InGe2TaTe8 in Cm, +0.75% uniaxial deformation along [010]; PBE+D3(BJ); longest distance from In to its first shell of neighbours: 2.990 Å; mean transverse strain: -0.205 %
rhombohedral CdSnO3, -1% equibiaxial strain in (0001); PBEsol; strain normal to the (0001) plane: 1.125 %